First-principles data

[PBEsol ΔSCF on r2SCAN+rVV10 geometries] bare (100)-oriented silicon surface with asymmetric dimers in a primitive (2×2) pattern, surface Si atom (bonded to 3 Si, and to Ga of the adsorbate; 0.1 Å below the adsorbate-free surface's top heavy atom) beside reacted GaCl3 (split into Ga (on Si) and 3 × Cl (on Si)), surface concentration Γ = 0.85 nm⁻² (remark: its lab check passed, but had no case like this; other products may be lower): core-level Si 2p3/2 binding energy (from the vacuum level of the adsorbate-free surface, calibrated to one measured line) = 103.96 eV, core-level Si 2p3/2 binding-energy shift (relative to the substrate's own line) = -0.38 eV
[PBEsol ΔSCF on r2SCAN+rVV10 geometries] dried amorphous SiO₂ surface with strained, exposed Si and a free OH density of 1.4 nm⁻², Si atom (in C6H15O3Si; bonded to 3 O, and to O of the surface) of reacted Si(OEt)4 (split into C6H15O3Si (on O) and C2H5O (on Si)), surface concentration Γ = 0.69 nm⁻² (remark: its lab check passed, but had no case like this; one small patch, and a learned potential made the glass; the surface is metastable, as it has a lower form; other products may be lower): core-level Si 2p3/2 binding energy (from the vacuum level of the adsorbate-free surface, calibrated to one measured line) = 108.04 eV, core-level Si 2p3/2 binding-energy shift (relative to the substrate's own line) = -0.53 eV